Ga2ScY2LuSb2O14 (space group C2/m) by r2SCAN meta-GGA -> formation energy -2.78 eV per atom
La-Mg compound La3Mg (space group I4/mmm) by r2SCAN meta-GGA -> density 5.48 g/cm³, cohesive energy 3.42 eV/atom, states at Fermi level 1.178 per eV per atom
RuAsSe (space group Pc) by r2SCAN+rVV10 -> density 8.04 g/cm³, cohesive energy 4.68 eV/atom; vs lab value: RuAsSe (arsenopyrite type, P21/c): density = 8.11 g/cm³ (298 K, X-ray density)
NbMg3N3F (space group R3m) by r2SCAN meta-GGA -> volume 11.0 Å³ per atom
Sc3C4 (space group I4/m) by r2SCAN meta-GGA -> density 3.58 g/cm³, cohesive energy 6.59 eV/atom, states at Fermi level 0.296 per eV per atom
lanthanum copper bismuth antimonide La3Cu3Bi2Sb2 (space group I213) by r2SCAN+rVV10 -> bulk modulus 74 GPa
tetragonal InAgS2, temperature: 600, bands: hse06, doping: 19 by r2SCAN's bands fitted to HSE06's (with spin-orbit coupling) -> band gap of the bands used, in HSE06 with spin-orbit coupling, negative for an overlap 1.49 eV
lithium scandium fluoride LiScF4 (space group I41/a) by r2SCAN meta-GGA -> bulk modulus 101 GPa
Al15Si4 (space group I-43d), start: r²SCAN by G0W0@r2SCAN -> lifetime of electrons at 2 eV by G0W0 11.7 fs, inelastic mean free path of electrons at 2 eV by G0W0 7.7 nm, lifetime of holes at 2 eV by G0W0 10.9 fs, inelastic mean free path of holes at 2 eV by G0W0 7.7 nm, inelastic mean free path of electrons at 5 eV by G0W0 1.4 nm
Ag-Hg compound Ag3Hg (space group Pm-3m), (100) face by r2SCAN meta-GGA -> surface energy 0.88 J/m²
La-Cu-Bi compound La3Cu3Bi4 (space group I-43d) by HSEsol -> magnetic moment 0.00 μB per atom
MgCo2O4 (space group Fd-3m) by HSE06 hybrid DFT -> calculated least direct gap 4.17 eV
zirconium niobium cadmium boride Zr2NbCdB4 (space group P-6m2) by r2SCAN meta-GGA -> density 6.94 g/cm³, energy above competing phases 111 meV/atom, cohesive energy 6.17 eV/atom, states at Fermi level 0.34 per eV per atom
indium aluminum phosphide In4Al3P7 (space group I-4m2) by r2SCAN meta-GGA -> density 3.85 g/cm³, energy above competing phases 15 meV/atom, cohesive energy 3.67 eV/atom
calcium hafnium antimonide CaHfSb (space group P4/nmm), spin-orbit: if heavy by Ziman's formula (on r2SCAN's electron-phonon coupling, with PBEsol's spin-orbit correction) -> rise of the phonon-limited resistivity with temperature at 300 K in r2SCAN, with any correction for spin-orbit coupling 0.349 % per K
lithium aluminum tantalum nitride LiAl2TaN4 (space group Pmn21) by r2SCAN meta-GGA -> volume 11.4 Å³ per atom
Pt2SnSiSe2 (space group R3) by r2SCAN+rVV10 -> volume 19.2 Å³ per atom
Hf-Ta-Co compound HfTaCo (space group P4/mbm), (310) face, spin-restricted by r2SCAN meta-GGA -> work function 4.00 eV
Ti2TlC (space group P63/mmc) by r2SCAN meta-GGA -> shear modulus 97 GPa, Young's modulus 234 GPa
yttrium copper telluride Y4CuTe4 (space group Pnma) by r2SCAN meta-GGA -> volume 28.2 Å³ per atom
magnesium manganese oxide MgMnO2 (space group R-3m), temperature: 300, grain: 20 by HSE06 hybrid DFT -> share of the heat-carrying phonons' scattering that is by four-phonon collisions at 300 K by the Boltzmann equation in HSE06 10.2 %, free path beyond which half of the heat is carried at 300 K by the Boltzmann equation in HSE06 23.3 nm
molybdenum boride Mo2B (space group I4/m), spin-orbit: if heavy by linear response in r2SCAN -> electron-phonon coupling λ 0.73
Hf2MgN2S2 (space group R-3m) by HSE06 hybrid DFT -> strength of the strongest infrared line in HSE06 4025 km/mol per formula unit, strength per volume of all the infrared lines in HSE06 71.48 km/mol per Å³, frequency of the strongest infrared line in HSE06 530 cm⁻¹
Mn3SbN (space group P-4m2) by r2SCAN meta-GGA -> shear modulus 48 GPa, Young's modulus 121 GPa
calcium yttrium carbide CaYC (space group R3m) by rev-vdW-DF2 -> magnetic moment 0.00 μB per atom
cesium samarium telluride CsSm5Te8 (space group C2/m) by HSE06 hybrid DFT (remark: without spin-orbit coupling) -> complexity factor of the electrons in HSE06 1.8, electron mass in HSE06, in the lightest direction 0.22 mₑ, electron mass in HSE06, in the heaviest direction 1.68 mₑ, least vertical distance from the electrons' band to the next, near its edge, in HSE06 0.31 eV, assured complexity factor of the electrons in HSE06 1.7, assured density-of-states mass of the electrons in HSE06 0.68 mₑ
Ti-W-Hg compound Ti6W3Hg (space group R3m) by r2SCAN+rVV10 -> bulk modulus 169 GPa
sodium copper tin germanide Na3CuSn2Ge2 (space group Pmmn), (100) face by r2SCAN meta-GGA -> surface energy 0.33 J/m²
Nb2LaBaO3N3 (space group Pmc21) by r2SCANh -> formation energy -2.35 eV per atom
Ti3CN (space group R3m), (01-15) surface by DFT (PBEsol) -> surface energy 1.98 J/m²
samarium mercury tungsten oxide SmHgW2O8 (space group P-1), (001) face, another termination by r2SCAN+rVV10 -> surface energy 0.74 J/m²
GaBi2AsTe6 (space group R-3) by r2SCAN+rVV10 -> lattice thermal conductivity in its best direction at 300 K by the Boltzmann equation in r2SCAN 1.80 W/(m K)